Calculated properties

Y2ZnB2 [Cmmm] | r2SCAN meta-GGA | nearest neighbours (B–B) 1.73 Å | nearest neighbours (Y–B) 2.66 Å | nearest neighbours (Y–Zn) 3.09 Å
monoclinic Hf2TiNi3PdAs4 [Pm] | r2SCAN meta-GGA | nearest neighbours (Ni–As) 2.34 Å | nearest neighbours (Pd–As) 2.49 Å | nearest neighbours (Ti–As) 2.50 Å | nearest neighbours (Hf–As) 2.71 Å